Calculated properties

## gaseous WF4(NH2), name: amidotetrafluorotungsten
r2SCAN-D4//ωB97X-D3(BJ) results
remark: not checked against measurements
IE_v: 8.57 eV
AIE: 8.19 eV
VEA: 0.72 eV
EA (adiabatic): 1.18 eV
anion vertical detachment energy: 1.85 eV

## the gas-phase protolysis Zn(C2H5)2 + HI → Zn(C2H5)I + C2H6
PBE0-D3(BJ)//ωB97X-D3(BJ) results
H(products) − H(reactants) at 298 K: -191.3 kJ mol⁻¹